Computed values

## tetragonal Sc4Ni5Zn (space group P4/mmm, No. 123), (110) surface, 8.8 Å thick
HSEsol results
remark: doubtful
density of electronic states g(E) within roughly 0.2 eV on either side of the Fermi level: 0.393 states/eV per atom

## BaAl4Se7 (space group Pc), neutral Al vacancy (site 1 of 4), 24-atom cell
vdW-DF-C09 results
total magnetization of the cell: 1 Bohr magnetons
max. atomic spin moment ms: 0.509 Bohr magnetons

## NiAs-type aluminum monophosphide (space group P6_3/mmc, No. 194), substitutional bismuth impurity at the aluminum site, substitution level 1/24
DFT-PBEsol results
density of electronic states g(E) within roughly 0.4 eV on either side of the Fermi level: 0.207 states/eV per atom

## tetragonal BaPdCuGa2 (space group P4/nmm, No. 129), (110) surface, 6.5 Å thick
DFT-PBEsol results
WF: 3.15 eV

## AuCoF6, neutral gold vacancy in a sheet, 32-atom supercell
DFT-r2SCAN results
total magnetization of the cell: 11 Bohr magnetons
max. atomic spin moment ms: 2.124 Bohr magnetons

## Sn3Ge4SeTe6 (space group Cm), neutral Ge vacancy (site 1 of 4), 42-atom cell, from the pure elements
DFT (LDA) results
E_f: 0.37 eV

## Pd2GeO6, As substituting for O (next to 2 Ge and 1 Pd) in a sheet, 1 in 30
HISS results
theoretical widest DOS gap near the Fermi level EF: 1.880 eV
theoretical energy separation between the highest filled and lowest empty states: 1.880 eV
total magnetization of the cell: 1 Bohr magnetons
max. atomic spin moment ms: 0.395 Bohr magnetons

## Sr2Pd3ZnAlGa3 (space group Cm)
DFT-r2SCAN results
volume per atom: 20.1 Å³ per atom

## triclinic ordered Ga0.75Al0.25P (space group P-1, No. 2)
B3PW91 results
theoretical widest DOS gap near the Fermi level EF: 1.771 eV
theoretical energy separation between the highest filled and lowest empty states: 1.771 eV

## tetragonal ordered YTe0.5Se0.5 (space group P4mm, No. 99), substitutional iodine impurity at the tellurium site, substitution level 1/8
DFT (LDA) results
remark: doubtful: it includes the strain energy of another functional's geometry
ΔE_sub: 0.78 eV

## β-dialuminium titanium pentaoxide, substitutional sulfur impurity at the oxygen site (next to 2 Al and 1 Ti), substitution level 1/30
DFT-r2SCAN results
ΔE_sub: 4.80 eV

## tetragonal Y2CoAl4Ge2 (space group I4/mmm, No. 139), (001) surface, 9.7 Å thick
N12 results
WF: 2.41 eV

## monoclinic Bi3AsSe3 (space group P2_1/m, No. 11), (010) surface, 8.4 Å thick
DFT-r2SCAN results
average nearest-neighbour interatomic distance: 2.721 Å
film thickness t from the outermost nuclear positions: 6.591 Å
shortest interatomic distance d_min: 2.612 Å

## La5InSe4 (space group I4/m), (110) surface, 13.7 Å film
BEEF-vdW results
theoretical band gap: 0.00 eV

## rhombohedral In2ZrBr6 (space group R-3, No. 148)
r²SCAN+rVV10 results
theoretical band gap: 2.30 eV

## monoclinic LaY2AlC (space group P2/m, No. 10), substitutional barium impurity at the lanthanum site, substitution level 1/6
DFT-HSE06 results
ΔE_sub: 2.04 eV

## Ti7PtAg4 (space group C2/m)
PET-OMat-S (machine-learned potential) results
volume per atom: 16.9 Å³ per atom

## La4Ag2O (space group I4/mmm), neutral H interstitial, 35-atom cell, from the pure elements
DFT-HSE06 results
remark: doubtful: it includes the strain energy of another functional's geometry
E_f: -0.54 eV

## Sc3GaO6 (space group Cmc21), neutral Ga vacancy, 40-atom cell
DFT-PBEsol results
total magnetization of the cell: 3 Bohr magnetons
max. atomic spin moment ms: 0.603 Bohr magnetons

## tetragonal AuAg4 (space group I4/m, No. 87), (110) surface, 9.1 Å thick
DFT-PBEsol results
specific surface energy: 1.21 J m⁻²

## rhombohedral CaLaFe2O6 (space group R32, No. 155)
BEEF-vdW results
density of electronic states g(E) within roughly 0.4 eV on either side of the Fermi level: 0.480 states/eV per atom
spin polarization ratio near the Fermi energy: -58.36 %
max. atomic spin moment ms: 2.881 Bohr magnetons

## triclinic Au3Ag2In2 (space group P-1, No. 2)
PET-MAD-S 1.6 (machine-learned potential) results
lowest zone-center optical phonon frequency (negative if imaginary): 40.65 cm-1

## monoclinic K2HOBr (space group P2_1/m, No. 11), (010) surface, 4.2 Å thick
DFT-HSE06 results
specific surface energy: 0.22 J m⁻²

## HfNbTi2O8 (space group Cmmm), (010) surface, 10.0 Å film
DFT-r2SCAN results
specific surface energy: 0.75 J m⁻²